{"formula": "GaSb", "sg": "I-4m2", "xc": "DFT-r2SCAN", "average DOS within approximately ±0.2 eV of the Fermi level [states/eV per atom]": 0.354, "mean Fermi speed [10⁵ m/s]": 12.92}
{"formula": "Fe₂SrGe₂", "sg": "Pmmn", "xc": "DFT-PBE", "E_form [eV atom⁻¹]": -0.15}
{"formula": "SnGaInMgN₄", "sg": "Pm", "xc": "DFT-PBEsol", "E_form [eV atom⁻¹]": -0.32}
{"formula": "WTiO4", "sg": "Imm2", "case": "+3.6% biaxial strain in the (001) plane", "xc": "r2SCAN+D3(BJ)-ATM", "calculated band gap Eg [eV]": 0.00}
{"formula": "Zr2MnSi4", "sg": "Cmcm", "xc": "DFT-PBE", "lattice parameter along the a axis [Å]": 3.690, "unit-cell edge length b [Å]": 33.36, "c [Å]": 3.676}
{"formula": "SnNbSr₂O₆", "sg": "P4/mmm", "xc": "DFT (LDA)", "E_form [eV atom⁻¹]": -2.88}
{"formula": "InPt₅P", "sg": "P4/mmm", "case": "-0.75% biaxial strain parallel to (001)", "xc": "DFT-PBEsol", "average DOS within approximately ±0.2 eV of the Fermi level [states/eV per atom]": 0.196, "strain energy [meV atom⁻¹]": 2.268, "mean in-plane stress σ∥ (positive = tensile) [GPa]": -2.986}
{"formula": "W3Nb4", "sg": "R-3m", "xc": "PET-OMat-S (machine-learned potential)", "V/N [A^3/atom]": 17.9}
{"formula": "SnRbCsI₆", "sg": "F-43m", "case": "[111] axis strained uniaxially by +0.75%", "xc": "PET-OMAD-S+D3(BJ) (machine-learned potential)", "V/N [A^3/atom]": 38.9}
{"formula": "ordered WGe₀.₅Si₁.₅", "sg": "Cm", "case": "-3.6% biaxial strain parallel to (001)", "xc": "MACE-MPA-0 (machine-learned potential)", "V/N [A^3/atom]": 13.3}
{"formula": "La₄B₂N₅", "sg": "C2/m", "case": "[100] axis strained uniaxially by +0.8%", "xc": "CHGNet 0.3.0 (machine-learned potential)", "strain energy [meV atom⁻¹]": 0.194, "applied uniaxial stress (σ > 0 for tension) [GPa]": 0.439}
{"formula": "AlB₃N₂P₂", "sg": "P3m1", "xc": "DFT-r2SCAN", "hole effective mass (harmonic mean over directions) [m₀]": 0.372}
{"formula": "Mo₃ZrN₄", "sg": "P-6m2", "case": "P3m1-ordered, unlike-pair fraction 6%", "xc": "DFT-PBEsol", "E_form [eV atom⁻¹]": -0.78}
{"formula": "ordered Cd₀.₅Zn₀.₅Te", "sg": "P-4m2", "xc": "DFT-PBE", "V/N [A^3/atom]": 33.2}
{"formula": "TiSr₂N₂Br₂", "sg": "I4/mmm", "xc": "DFT-PBE", "V/N [A^3/atom]": 21.6}
{"formula": "Sn₂Cu₃Ag₃", "sg": "P-6m2", "xc": "MACE-MPA-0 (machine-learned potential)", "V/N [A^3/atom]": 17.1}